First-principles data

- the reaction cyclo[C(C)CHCHC(CC)CHCH]* + O* → cyclo[C(C)CCHC(CC)CHCH]* + OH* on Ru(0001): RPBE//rev-vdW-DF2 (remark: the barrier may be too low, as DFT didn't follow the whole path) reaction barrier referenced to the separately adsorbed reactants 1.98 eV